Computed values

formula & case & method & remark & result \\
\hline
PtSe$_2$ monolayer capped by SnSSe (Se-Sn-S from the bottom), with the cap layer shifted 1/6 of the long in-plane cell diagonal from AbC CbA stacking & in-plane positions lettered from the bottom up, anions as capitals, layers strained to match, AbC AcB corresponds to 1/3 & r2SCAN+rVV10 & not checked against measurements & energy difference relative to the AbC AcB stacking configuration 44.56 meV per unit cell; vertical distance between the nearest atomic planes of adjacent layers 3.522 angstrom; electrostatic potential difference (vacuum above minus vacuum below) -216.9 mV \\
antiparallel bilayer of CdI2-type PbBr2 midway between AbC AcB and AbC BaC stacking & atomic planes listed from the bottom, A/B/C for anions and a/b/c for cations & DFT (LDA) & not checked against measurements & energy difference relative to the AbC AcB stacking configuration 21.75 meV per unit cell; vertical distance between the nearest atomic planes of adjacent layers 2.972 angstrom \\